At the GFN1-xTB (tight binding) level, tetragonal B2PAs (P-4m2) ((100) in-plane biaxial strain of +1.5%) shows an atomic volume of 12.8 Å3/atom.

At the vdW-DF-C09 level, tetragonal Ag5Al (P4/mmm) (uniaxial [100] strain of +1.5%) shows an atomic volume of 16.6 Å3/atom.

At the HSE level, Nb10FeCo (I4/mmm) shows a computed band gap Eg of 0.00 eV.

At the r²SCAN level, tetragonal ScTiInAl (I4/mmm) (remark: without LO-TO splitting) shows a highest-frequency Γ mode without LO–TO splitting of 310 cm-1.

At the PET-MAD-S 1.6 (machine-learned potential) level, rhombohedral KTlSr2Br6 (R3) shows an atomic volume of 39.2 Å3/atom.

At the r²SCAN level, chalcopyrite CuInSe2 ((110) in-plane biaxial strain of +2.4%) shows a cell length a of 5.818 angstrom, a c of 11.95 angstrom, a ρ_calc of 5.526 g/cm³, a ⟨dNN⟩ of 2.492 angstrom, a shortest In–neighbor distance in the first coordination shell of 2.634 angstrom and a longest In bond length in the first coordination shell of 2.651 angstrom. When unstrained CuInSe2 (chalcopyrite, I-42d) is measured, a = 5.781, c = 11.61 Å and the density is 5.77 g/cm³.

According to PBEsol+D3(BJ), orthorhombic Cu2SnS3 (Imm2) ((001) in-plane biaxial strain of +1%) has a density of electronic states g(E) within roughly 0.2 eV on either side of the Fermi level of 0.070 states/eV per atom.

At the r²SCAN level, orthorhombic TiNiGe (Pnma) (uniaxial [010] strain of -1%) (remark: without LO-TO splitting) shows a highest-frequency Γ mode without LO–TO splitting of 316 cm-1.

At the r²SCAN+D3(BJ)-ATM level, orthorhombic Ge8SiC (Imm2) ((001) in-plane biaxial strain of -3.6%) shows a density of electronic states g(E) within roughly 0.2 eV on either side of the Fermi level of 0.061 states/eV per atom.

According to N12, TiZrIn (I4mm) has a formation energy from the elements of -0.19 eV/atom.

According to sX-LDA, monoclinic Ag2CdSiSe2S2 (Pc) (remark: doubtful: it includes the strain energy of another functional's geometry) has a mixing enthalpy with respect to Pmn21 Ag2CdSiS4 and Pmn21 Ag2CdSiSe4 of 0.969 meV atom⁻¹.

At the r²SCAN+SOC level, TiTaCu (P4/nmm) shows a density of electronic states g(E) within roughly 0.2 eV on either side of the Fermi level of 0.923 states/eV per atom.